First-principles data

* NiAu2InSn (space group P3m1): MS2 DOS near EF (about ±0.2 eV) 0.417 states/eV per atom
* CoMo (space group Pm-3m), fixed WMo cell: PBE DOS near EF (about ±0.2 eV) 1.242 states/eV per atom, spin polarisation in the vicinity of the Fermi level 0.91 %, largest single-site spin moment (m_max) 1.713 Bohr magnetons
* ordered InTe0.5S0.5 (space group P4/mmm): PW91 DOS near EF (about ±0.2 eV) 0.361 states/eV per atom, Fermi velocity averaged over the Fermi surface 8.964 10⁵ m/s
* antiperovskite ZnCNi3, +3% isotropic strain within the (001) plane: SCAN DOS near EF (about ±0.2 eV) 0.771 states/eV per atom, total energy per atom referenced to zero strain 22.39 meV atom⁻¹, average of the two in-plane principal stresses (tension taken as positive) 11.14 GPa
* Cu2NiSn (space group Pm): rSCAN DOS near EF (about ±0.2 eV) 0.435 states/eV per atom
* AuCu3Sn4 (space group P2/m): WC DOS near EF (about ±0.2 eV) 0.319 states/eV per atom
* ZrMoC2 (space group R-3m), at p = 9 GPa: PBE DOS near EF (about ±0.2 eV) 0.318 states/eV per atom, Fermi velocity averaged over the Fermi surface 5.029 10⁵ m/s
* manganese gallium nitride (space group Pm-3m): PBEsol DOS near EF (about ±0.2 eV) 0.689 states/eV per atom, spin polarisation in the vicinity of the Fermi level -29.53 %, largest single-site spin moment (m_max) 0.995 Bohr magnetons [observed: ordered moment 2.34 μB (cubic, for Mn, 4.2 K)]
* PtNiAs (space group P4/nmm), fixed RhNiAs cell: LDA DOS near EF (about ±0.2 eV) 0.602 states/eV per atom
* Ti5CN4 (space group I4/m), +1.6% biaxial strain in the (001) plane, other dimensions held: PBE DOS near EF (about ±0.2 eV) 0.410 states/eV per atom, total energy per atom referenced to zero strain 9.615 meV atom⁻¹, average of the two in-plane principal stresses (tension taken as positive) 9.559 GPa
* Li2NbOsO6 (space group R3): WC DOS near EF (about ±0.2 eV) 0.426 states/eV per atom, spin polarisation in the vicinity of the Fermi level 44.13 %, largest single-site spin moment (m_max) 1.095 Bohr magnetons
* FePtPd3Ni3 (space group P-4m2), sheared by +2.25% between the [001] and [100] axes: PBE DOS near EF (about ±0.2 eV) 1.253 states/eV per atom, spin polarisation in the vicinity of the Fermi level -68.07 %, largest single-site spin moment (m_max) 3.149 Bohr magnetons, total energy per atom referenced to zero strain 1.809 meV atom⁻¹, shear stress σs 1.930 GPa